r2SCAN run on Ba1 Cu2 O8 V2 (P-1) finished: conduction-band effective mass 7° off the ac-plane normal = 3.7 m_e, electron effective mass along a = 7.2 m_e
r2SCAN run on Au2 Ga2 Sr1 Y1 (P-3m1) finished: E_f = -0.8 eV atom⁻¹
r2SCAN run on Gd1 O2 S1 Y1 (P3m1) finished: net magnetization = 0.0 μ_B/atom
r2SCAN run on Ba2 Ir1 N2 Rh1 (Pmmm) finished: avg. Bader charge (Ba) = 1.35 e, avg. Bader charge (Rh) = -0.10 e, avg. Bader charge (Ir) = -0.10 e, avg. Bader charge (N) = -1.25 e
r2SCAN run on Ga2 Pt1 Sc4 Zn1 (R-3m) finished: calculated band gap = 0.0 eV
r2SCAN+rVV10 run on S2 Ta1 (C2/m) finished: Ta 5d orbital occupancy per atom = 3.8, S 3p orbital occupancy per atom = 4.4, occupied S 3p band centre relative to EF = -3.95 eV
r2SCAN run on Cu2 Li1 O3 (Pmmn) finished: Vzz(Li) = -0.19 ×10²¹ V/m², EFG asymmetry (Li) = 0.04, absolute value of the nuclear quadrupole coupling constant of lithium = 0.181 MHz, highest nuclear quadrupole resonance frequency of lithium = 0.090 MHz, Vzz(Cu) = -8.60 ×10²¹ V/m², EFG asymmetry (Cu) = 0.16
r2SCAN+rVV10 run on FrPmSe2 (R-3m) finished: E_f = -2.0 eV atom⁻¹
HSE06 run on Cs2 F5 Na1 O1 Zr1 (I4mm) finished: calculated lowest direct bandgap = 6.72 eV, calculated fundamental gap including spin–orbit effects = 6.70 eV
r2SCAN+rVV10 run on C19H18O2 (Cc) finished: energy above the convex hull = 153 meV per atom, cohesive energy = 5.11 eV atom⁻¹, volumetric mass density = 1.34 g/cm³
r2SCAN+rVV10 run on C18H18BNO (P-1) finished: Vzz(B) = 1.46 ×10²¹ V/m², EFG asymmetry (B) = 0.11, absolute value of the nuclear quadrupole coupling constant of boron = 1.43 MHz, highest nuclear quadrupole resonance frequency of boron = 0.717 MHz, Vzz(O) = 16.9 ×10²¹ V/m², EFG asymmetry (O) = 0.60
r2SCAN+U run on AgCu2F4 (C2/c) finished: maximum spin moment within an atomic sphere = 0.75 μB, min E(other magnetic orders) − min E(altermagnetic orders) = -24 meV per magnetic atom
r2SCAN+U shifted to the HSE06 gap run on Fe15 O16 (C2/m) finished: refractive index n at 4° from [100] (λ = 589 nm) = 2.28, refractive index along the b axis at 589 nm = 2.29, refractive index (589 nm, nearly ⊥ ab plane) = 2.56
r2SCAN+U shifted to the HSE06 gap run on Sr2ScUO6 (P21/c) finished: refractive index at 589 nm at 21° to the c axis = 2.01, refractive index along the b axis at 589 nm = 2.01, refractive index n at 14° from [100] (λ = 589 nm) = 2.02
r2SCAN+rVV10 run on Br8 Cs3 Cu2 Li1 (P-3m1) finished: atomic volume = 33 Å³ per atom
r2SCAN run on Ag1 Ca2 Cs3 F9 (C2/m) finished: net magnetization = 0.1 μ_B/atom